- WPt5 in Cmmm: PET-MAD-S 1.6 (machine-learned potential) cell volume per atom 15.3 Å³ per atom
- tetragonal Sc3AuIn2 in P4/mmm, point defect Sn_In, 1 in 8: MS-B86bl electronic DOS in a window of about ±0.4 eV centered on the Fermi energy 0.795 states/eV per atom